DFT results

Compound & Symmetry & measured & Functional & E$_f$ [eV/atom] \\
\hline
monoclinic OSn & P2$_1$/c & OSn (tetragonal, P4/nmm): formation enthalpy -280.71 kJ/mol (298 K) & optB86b-vdW & -1.38 \\
hexagonal Ca$_2$Ga$_2$I & P6$_3$/mmc & - & r2SCAN+rVV10 & -0.99 \\
monoclinic AsCs$_{10}$F$_{27}$Zr$_5$ & Cm & - & r²SCAN & -3.50 \\
monoclinic Cs$_2$NiP & P2$_1$/m & - & GGA-PBEsol & -0.34 \\
orthorhombic ClFSn & Pna2$_1$ & - & r2SCAN+rVV10 & -1.84 \\
monoclinic O$_6$PbSrTe$_2$ & Pm & - & rev-vdW-DF2 & -1.62 \\
hexagonal PdSnY & P6$_3$mc & - & r²SCAN & -0.95 \\
LiBaLuS3 & Cmcm & - & HSE06+D3 & -2.27 \\
orthorhombic GaInS$_3$ & Ama2 & - & r2SCAN+rVV10 & -0.79 \\
tetragonal Ge$_2$Ir$_2$La & I4/mmm & - & GGA-PBEsol & -0.80 \\
tetragonal As$_2$BaNi$_2$ & - & - & r²SCAN & -0.75 \\
trigonal H$_7$LuOsSr & P3m1 & - & r²SCAN & -0.60 \\